DFT (PBEsol) run on tetragonal Ba2LiScO4 (P4/mmm, #123) finished: formation enthalpy = -2.7 eV atom⁻¹
DFT (PBEsol) run on tetragonal Ba2SnTiO6 (P4mm, #99) (remark: doubtful: it includes the strain energy of another functional's geometry) finished: formation enthalpy = -2.8 eV atom⁻¹
PBE+U run on triclinic K2Fe2Sn2O7 (P-1, #2) finished: formation enthalpy = -1.8 eV atom⁻¹
SevenNet-l3i5 (machine-learned potential) run on orthorhombic BC2O (Pmm2, #25) finished: formation enthalpy = -0.3 eV atom⁻¹
SevenNet-l3i5 (machine-learned potential) run on CdHgSe2 (P4/mmm), started as P4/mmm finished: formation enthalpy = -0.3 eV atom⁻¹
optB88-vdW run on monoclinic CoNi2Pd (P2/m, #10) (remark: doubtful: it includes the strain energy of another functional's geometry) finished: formation enthalpy = 0.1 eV atom⁻¹
DFT (r2SCAN) run on orthorhombic ScBN2 (Amm2, #38) (remark: doubtful: it includes the strain energy of another functional's geometry) finished: formation enthalpy = -1.3 eV atom⁻¹
PET-MAD-S 1.6 (machine-learned potential) run on ZrTi7N4 (Amm2) finished: formation enthalpy = -1.5 eV atom⁻¹